Simulation summary

crystal & symmetry & system & expt. & method & remark & calculated energy band gap [eV] \\
\hline
Cs2InCrI6 & Fm-3m & - & - & PBEsol+DMFT & not the ground state & 0.40 \\
(100)-oriented Ni$_{4}$PdFe surface & C2/m & film 11.3 angstroms in thickness & - & PBEsol+DMFT & - & 0.00 \\
SnKFBr$_{2}$ & P2$_{1}$/m & sheet, 1L & - & vdW-DF2 & - & 3.08 \\
(001)-oriented PbTe$_{2}$ surface & Pnnm & film 11.8 angstroms in thickness & - & HISS+SOC & - & 0.25 \\
(0001)-oriented LaMg$_{3}$ surface & P6$_{3}$/mmc & film 7.9 angstroms in thickness & bulk LaMg3 (Fm-3m): band gap 0 eV (a metal, no gap) & r²SCAN & - & 0.00 \\
In2SSeTe & #8 & freestanding sheet, N = 2 layers & - & DFT-LDA & - & 0.00 \\
GaCo$_{3}$Mg$_{2}$ & - & (10-10) film, slab thickness of about 8 Å, surface indexed in the ordered cell & - & HSE & - & 0.00 \\
Ca$_{6}$SeTe$_{5}$ & C2/m & - & - & M06-SX & - & 2.56 \\